PET-MAD-S 1.6 (machine-learned potential) run on LuO2 (P-1), on the lattice of LaO2 (remark: doubtful: a control may not isolate what it is meant to, or may not be quite as described) finished: lowest zone-center optical phonon frequency (negative if imaginary) = -91.84 1/cm
PBEsol run on VNbC2 (Pmm2, No. 25) finished: lowest zone-center optical phonon frequency (negative if imaginary) = 143.1 1/cm
PET-OMat-S+D3(BJ) (machine-learned potential) run on LuSi2NbO8 (I-4) finished: lowest zone-center optical phonon frequency (negative if imaginary) = 154.0 1/cm, average κ_L at 300 K = 9.709 W/(m K), phonon thermal conductivity κ_ph in the plane normal to c at 300 K = 11.73 W/(m K), lattice thermal conductivity κ_L along c at 300 K = 5.673 W/(m K), isotropic average of the lattice thermal conductivity tensor at 300 K in the absence of isotopic disorder = 9.721 W/(m K)
PBEsol run on CoCu5 (P4/mmm), +0.75% uniaxial strain along [001] finished: lowest zone-center optical phonon frequency (negative if imaginary) = 90.22 1/cm
PBEsol run on VPd2Ag (P4/mmm, No. 123) finished: lowest zone-center optical phonon frequency (negative if imaginary) = 98.39 1/cm, 300 K lattice-scattering resistivity in the basal plane = 18.79 μΩ·cm, ρ_ph(300 K) along c = 25.52 μΩ·cm, electron mean free path at 300 K = 5.582 nm
PET-MAD-S 1.6 (machine-learned potential) run on ZnHg4Se2Te3 (I-4m2, No. 119) finished: lowest zone-center optical phonon frequency (negative if imaginary) = 22.05 1/cm
PBEsol run on Cs2TiF4Cl2 (C2/m, No. 12), 1 GPa finished: lowest zone-center optical phonon frequency (negative if imaginary) = 22.18 1/cm
r2SCAN run on RuPSe (P21/c), +1.5% biaxial strain in the (001) plane finished: lowest zone-center optical phonon frequency (negative if imaginary) = 135.7 1/cm
PBEsol run on Hf2Nb2In (I4/mmm, No. 139) finished: lowest zone-center optical phonon frequency (negative if imaginary) = 82.15 1/cm, 300 K lattice-scattering resistivity in the basal plane = 22.09 μΩ·cm, ρ_ph(300 K) along c = 137.6 μΩ·cm, e-ph coupling constant = 0.610, electron mean free path at 300 K = 3.589 nm
PBEsol run on Cs2KAt3 (P-3m1, No. 164) finished: lowest zone-center optical phonon frequency (negative if imaginary) = 28.87 1/cm, average high-frequency dielectric constant = 3.215, directionally averaged long-wavelength refractive index = 1.793, linear birefringence (e-ray index minus o-ray index) = 0.010
r2SCAN run on Sc2LuAlO6 (R-3, No. 148) finished: lowest zone-center optical phonon frequency (negative if imaginary) = 133.3 1/cm, average κ_L at 300 K = 10.05 W/(m K), phonon thermal conductivity κ_ph in the plane normal to c at 300 K = 10.99 W/(m K), lattice thermal conductivity κ_L along c at 300 K = 8.171 W/(m K), isotropic average of the lattice thermal conductivity tensor at 300 K in the absence of isotopic disorder = 10.06 W/(m K)
vdW-DF2 run on WCo2Ni (I4/mmm, No. 139) finished: lowest zone-center optical phonon frequency (negative if imaginary) = 138.6 1/cm
r2SCAN run on Cd4SnSSe4 (R3m, No. 160), at the lattice parameters of Pb4SnSSe4 finished: lowest zone-center optical phonon frequency (negative if imaginary) = -31.09 1/cm
PET-OMat-S (machine-learned potential) run on Mg2BeCdS4 (R3m, No. 160) finished: lowest zone-center optical phonon frequency (negative if imaginary) = 24.87 1/cm
r2SCAN+rVV10 run on Mo2SSe3 (P-3m1, No. 164), at the lattice parameters of Ti2SSe3 finished: lowest zone-center optical phonon frequency (negative if imaginary) = -247.3 1/cm
r2SCAN run on BaPdCuGa (R3m), +1.5% biaxial strain in the (0001) plane finished: lowest zone-center optical phonon frequency (negative if imaginary) = 44.55 1/cm
r2SCAN+D3(BJ) run on Hf4TiS6Se4 (P3m1, No. 156), uniaxial strain ∥ [1-100]: +1% finished: lowest zone-center optical phonon frequency (negative if imaginary) = 12.82 1/cm
CHGNet 0.3.0 (machine-learned potential) run on WC-type ZrTe, uniaxial strain ∥ [11-20]: +1.5% (remark: doubtful: it relaxed to a cell whose proportions differ from the given one's by over 8%) finished: lowest zone-center optical phonon frequency (negative if imaginary) = 110.7 1/cm
PBEsol run on hexagonal Ga2S3 (P61) finished: lowest zone-center optical phonon frequency (negative if imaginary) = 42.55 1/cm, average high-frequency dielectric constant = 6.286, directionally averaged long-wavelength refractive index = 2.507; vs measured: Ga2S3 (γ, F-43m): electronic permittivity = 5.8 (298 K, infrared reflectivity)
rVV10 run on V2PtS4Se2 (C2/m, No. 12) finished: lowest zone-center optical phonon frequency (negative if imaginary) = 75.23 1/cm
PET-OMAD-S (machine-learned potential) run on Sr2Cu2Zn (Immm, No. 71) finished: lowest zone-center optical phonon frequency (negative if imaginary) = 80.36 1/cm
PBEsol run on InAl3P2Sb2 (Cm, No. 8), at the lattice parameters of GaAl3P2Sb2 finished: lowest zone-center optical phonon frequency (negative if imaginary) = 42.92 1/cm
r2SCAN run on MgLaGe2 (P4/mmm, No. 123) (remark: doubtful) finished: lowest zone-center optical phonon frequency (negative if imaginary) = 51.51 1/cm
PBEsol run on Ca2Y2AgAuTe6 (Amm2, No. 38), +1% biaxial strain parallel to (001) finished: lowest zone-center optical phonon frequency (negative if imaginary) = 14.75 1/cm
rev-vdW-DF2 run on AlSe (R-3m, No. 166) finished: lowest zone-center optical phonon frequency (negative if imaginary) = 62.88 1/cm, average κ_L at 300 K = 14.87 W/(m K), phonon thermal conductivity κ_ph in the plane normal to c at 300 K = 21.32 W/(m K), lattice thermal conductivity κ_L along c at 300 K = 1.984 W/(m K), isotropic average of the lattice thermal conductivity tensor at 300 K in the absence of isotopic disorder = 16.07 W/(m K)
LDA run on PdCu2 (P-3m1) finished: lowest zone-center optical phonon frequency (negative if imaginary) = 89.96 1/cm
PBEsol run on In4Al4SbAs7 (R3m, No. 160) finished: lowest zone-center optical phonon frequency (negative if imaginary) = 23.59 1/cm
MACE-MPA-0 (machine-learned potential) run on RbBeAs (P-6m2) finished: lowest zone-center optical phonon frequency (negative if imaginary) = 83.42 1/cm
r2SCAN run on InAl2NP2 (Imm2, No. 44), 2 GPa finished: lowest zone-center optical phonon frequency (negative if imaginary) = 127.9 1/cm, average κ_L at 300 K = 32.15 W/(m K), isotropic average of the lattice thermal conductivity tensor at 300 K in the absence of isotopic disorder = 32.23 W/(m K)
HSEsol run on Fe7Pd (Im-3m) finished: lowest zone-center optical phonon frequency (negative if imaginary) = 97.73 1/cm
r2SCAN+D3(BJ) run on white P (P-1, No. 2) finished: lowest zone-center optical phonon frequency (negative if imaginary) = 22.56 1/cm
PBEsol run on V2Ni (Fmmm, No. 69), +2% biaxial strain parallel to (010) finished: lowest zone-center optical phonon frequency (negative if imaginary) = 143.3 1/cm